Computed values

| formula | space group | method | remark | net spin moment [μB per atom] |
|---|---|---|---|---|
| RhZrTe4 | P21/m | r2SCAN+rVV10 | - | 0.00 |
| ZrTiCr2Ge2 | P21/m, #11 | r²SCAN | - | 0.00 |
| zinc-blende iron mononitride | - | GGA-PBEsol | - | 0.00 |
| Cs3PrN2 | Ibam, #72 | r²SCAN | 4f moments left out | 0.00 |
| Ba2HfReN5 | C2/m, #12 | r²SCAN | - | 0.00 |
| Cs13Fe17O32 | I-4, #82 | r2SCAN+U | - | 0.08 |
| Fe3Co3Pt2 | R-3m | r²SCAN | - | 1.93 |
| BaSi6N8 | Imm2, #44 | r2SCAN+rVV10 | - | 0.00 |